DFT results

Q: What does MVS give for a (101) thin film of Pd3ScCa2 (thickness ≈ 10 Å, indices referred to the ordered cell, Sr substituted for the outermost Ca)?
A: The mean density of states in a window of roughly ±0.2 eV centred on E_F is 0.604 states/eV per atom.

Q: What does MACE-MPA-0 (machine-learned potential) give for the (11-20) facet of LaOH [R-3m] (t_film = 10.0 Å)?
A: The specific surface energy is 0.9 J/m^2.

Q: What does r2SCAN+D3(BJ) give for the neutral point defect H_{i} in RhYGe [Pnma] (24 atoms/cell)?
A: The mean density of states in a window of roughly ±0.4 eV centred on E_F is 0.461 states/eV per atom.

Task: estimate the DFT (PBEsol) result for the (11-20) facet of NiPdF6 [R-3] (t_film = 9.8 Å).
Answer: maximum site-projected spin moment 1.562 Bohr magnetons

Q: What does r2SCAN+rVV10 give for the neutral point defect Co_{Fe} in Co3Fe2Ge [P-3m1] (36 atoms/cell) (remark: doubtful)?
A: The mean density of states in a window of roughly ±0.4 eV centred on E_F is 0.286 states/eV per atom and the near-E_F spin polarization is 0.64 %.

Task: estimate the MACE-MPA-0 (machine-learned potential) result for the neutral point defect V_{Cd} (site 3 of 5) in Cd5PbS3Se3 [Cm] (36-atom supercell, elemental reference states).
Answer: E_f 2.0 eV

Q: What does OFR2 give for monoclinic BiBa2SbO6?
A: The theoretical band-gap energy is 1.9 eV.

Task: estimate the DFT (PBEsol) result for the (100) facet of PtPdGe [P4/nmm] (t_film = 7.7 Å).
Answer: workfunction 4.8 eV

Task: estimate the TASK result for Ta5W3 [P4/mmm].
Answer: mean density of states in a window of roughly ±0.2 eV centred on E_F 0.824 states/eV per atom

Q: What does hybrid DFT (HSE06) give for the (10-10) facet of SnMn3 [P63/mmc] (t_film = 9.3 Å) (remark: doubtful)?
A: The workfunction is 4.4 eV.

Task: estimate the hybrid DFT (HSE06) result for InAg5 [P-62m].
Answer: mean density of states in a window of roughly ±0.4 eV centred on E_F 0.246 states/eV per atom

Q: What does DFT (PBEsol) give for the point defect Ga_{Al} in Al2BeSiN4 [I-42m] (on 1 of 16 sublattice sites)?
A: The substitution energy is 1.8 eV.

Q: What does DFT (PBEsol) give for NbCaBa2O6 [C2/m]?
A: The mean density of states in a window of roughly ±0.2 eV centred on E_F is 0.954 states/eV per atom.

Task: estimate the MACE-MPA-0 (machine-learned potential) result for Al5Ni2Co2Rh [P4/mmm].
Answer: Voigt–Reuss–Hill shear modulus 93.84 GPa, aggregate Young's modulus Y (VRH) 240.5 GPa, single-crystal elastic constant C11 274.9 GPa, single-crystal elastic constant C12 139.7 GPa, single-crystal elastic constant C13 141.1 GPa and single-crystal elastic constant C33 258.7 GPa

Task: estimate the DFT (PBEsol) result for KNaLiAu3P2 [R3m] (remark: doubtful: the cell and its end members may not have kept one structure).
Answer: ΔE_mix vs. R-3m KNa2Au3P2 and R-3m KLi2Au3P2 4.948 meV per atom

Task: estimate the DFT (r2SCAN) result for Fe substituting for Ni in MgNiSn2 [Cmmm] (1 in 9).
Answer: cell parameter a 4.579 Å, unit cell dimension b 11.91 Å, c 3.121 Å, average distance from the dopant site to its 10 nearest neighbors 2.798 Å and relative change in volume per atom 0.546 %